We ran B2GP-PLYP-D3(BJ)//ωB97X-D3(BJ) on gaseous SiMe3I (name: iodotrimethylsilane) (remark: not checked against measurements) and found that its vertical ionization energy is 9.13 eV and its adiabatic ionization energy is 8.79 eV.
When gaseous WOF4 (name: tetrafluorooxotungsten) is calculated with CCSD(T)//ωB97X-D3(BJ) (remark: not checked against measurements), the vertical ionization energy is 14.36 eV, the adiabatic ionization energy is 13.08 eV, the vertical electron affinity is 1.87 eV, the adiabatic electron affinity is 2.42 eV and the anion vertical detachment energy is 2.99 eV.
We ran r2SCAN-D4//ωB97X-D3(BJ) on gaseous MoCl6 (name: molybdenum hexachloride) (remark: not checked against measurements) and found that its vertical ionization energy is 10.49 eV, its adiabatic ionization energy (the cation is rearranged) is 9.54 eV, its vertical electron affinity is 4.10 eV, its adiabatic electron affinity is 4.42 eV and its anion vertical detachment energy is 4.36 eV.
When gaseous Rh(hfac)(CO) (name: carbonyl(hexafluoroacetylacetonato)rhodium) is calculated with PBE0-D3(BJ)//ωB97X-D3(BJ) (remark: not checked against measurements), the vertical ionization energy is 8.53 eV, the adiabatic ionization energy is 8.36 eV, the vertical electron affinity is 1.97 eV, the adiabatic electron affinity is 2.35 eV and the anion vertical detachment energy is 2.88 eV.
We ran PBE0-D3(BJ)//ωB97X-D3(BJ) on gaseous VCl3(OEt) (name: trichloro(ethoxo)vanadium) (remark: not checked against measurements) and found that its vertical ionization energy is 8.87 eV, its adiabatic ionization energy is 8.46 eV, its vertical electron affinity is 2.59 eV, its adiabatic electron affinity is 3.19 eV and its anion vertical detachment energy is 3.70 eV.
We ran PBE0-D3(BJ)//ωB97X-D3(BJ) on gaseous SbO(OH) (name: hydroxooxoantimony) (remark: not checked against measurements) and found that its vertical ionization energy is 9.96 eV, its adiabatic ionization energy is 9.63 eV, its vertical electron affinity is 1.15 eV, its adiabatic electron affinity is 1.37 eV and its anion vertical detachment energy is 1.48 eV.
When gaseous SeO(OH) (name: hydroxooxoselenium) is calculated with ωB97M-V//ωB97X-D3(BJ) (remark: not checked against measurements), the vertical ionization energy is 9.26 eV, the adiabatic ionization energy is 9.04 eV, the vertical electron affinity is 1.09 eV, the adiabatic electron affinity is 1.42 eV and the anion vertical detachment energy is 1.64 eV.
We ran CCSD(T)//ωB97X-D3(BJ) on gaseous SnOCl (name: chlorooxotin) (remark: not checked against measurements) and found that its vertical ionization energy is 10.31 eV, its adiabatic ionization energy (the cation is rearranged) is 8.65 eV, its vertical electron affinity is 3.04 eV, its adiabatic electron affinity is 3.41 eV and its anion vertical detachment energy is 3.72 eV.
We ran CCSD(T)//ωB97X-D3(BJ) on gaseous Bi(OH)3 (name: trihydroxobismuth) (remark: not checked against measurements) and found that its vertical ionization energy is 10.57 eV, its adiabatic ionization energy is 10.08 eV, its adiabatic electron affinity is 0.59 eV and its anion vertical detachment energy is 2.18 eV.
We ran r2SCAN-D4//ωB97X-D3(BJ) on gaseous SnH(OH)3 (name: hydridotrihydroxotin) (remark: not checked against measurements) and found that its vertical ionization energy is 10.44 eV, its adiabatic ionization energy is 9.97 eV, its adiabatic electron affinity is 0.77 eV and its anion vertical detachment energy is 2.09 eV.
When gaseous FeH(CO)2 (name: dicarbonylhydridoiron) is calculated with B2GP-PLYP-D3(BJ)//ωB97X-D3(BJ) (remark: not checked against measurements; a ground state's spin is unsure; spin-contaminated), the vertical ionization energy is 7.89 eV, the vertical electron affinity is 0.64 eV and the adiabatic electron affinity is 1.61 eV.
We ran r2SCAN-D4//ωB97X-D3(BJ) on gaseous CrI3 (name: chromium triiodide) (remark: not checked against measurements; includes a large, rough spin-orbit shift; an electronic state is unsure) and found that its vertical ionization energy is 8.36 eV.
We ran CCSD(T)//ωB97X-D3(BJ) on gaseous AlMe(OH) (name: hydroxo(methyl)aluminium) (remark: not checked against measurements) and found that its vertical ionization energy is 7.43 eV, its adiabatic ionization energy is 6.60 eV, its vertical electron affinity is 0.88 eV, its adiabatic electron affinity is 1.13 eV and its anion vertical detachment energy is 1.34 eV.
When gaseous Al(NMe2)2 (name: bis(dimethylamido)aluminium) is calculated with PBE0-D3(BJ)//ωB97X-D3(BJ) (remark: not checked against measurements), the vertical ionization energy is 7.20 eV, the adiabatic ionization energy is 6.36 eV, the vertical electron affinity is 0.68 eV, the adiabatic electron affinity is 1.10 eV and the anion vertical detachment energy is 1.40 eV.
We ran CCSD(T)//ωB97X-D3(BJ) on gaseous CuF(OH) (name: fluoro(hydroxo)copper) (remark: not checked against measurements) and found that its vertical ionization energy is 11.45 eV, its vertical electron affinity is 3.06 eV, its adiabatic electron affinity is 3.13 eV and its anion vertical detachment energy is 3.41 eV.
When gaseous HfHCl3 (name: trichlorohydridohafnium) is calculated with PBE0-D3(BJ)//ωB97X-D3(BJ) (remark: not checked against measurements), the vertical ionization energy is 11.42 eV, the adiabatic ionization energy is 10.47 eV, the vertical electron affinity is 0.60 eV, the adiabatic electron affinity is 0.98 eV and the anion vertical detachment energy is 1.93 eV.